Simulation summary

CoAg2Cu2 (space group R3m), +1.5% biaxial strain in the (0001) plane, other dimensions held by GGA-PBEsol => magnetic moment per atom 0.3 Bohr magnetons per atom
Cu3NiO4 (space group Pmn2_1, #31) by PBE+U => magnetic moment per atom 0.1 Bohr magnetons per atom